Calculated properties

Calculations on Ni substituting for Ge (site 2 of 2) in 4H-Ge (P63/mmc) (1 in 32) with WC yield a computed gap between filled and empty levels of 0.000 eV. Calculations on a neutral gold-on-potassium antisite in monoclinic Au₂KCs₃P₂ (Pm) (32 atoms/cell) with r2SCAN0 yield a computed gap between filled and empty levels of 1.006 eV. Calculations on a gold-on-copper substitution in a sheet of SnCu₂Cl₆ (1/8 substitution) with HSE12s yield a computed gap between filled and empty levels of 2.965 eV. Calculations on ZrTi3C2Se2 (P3m1) with DFT-r2SCAN yield a computed gap between filled and empty levels of 0.000 eV.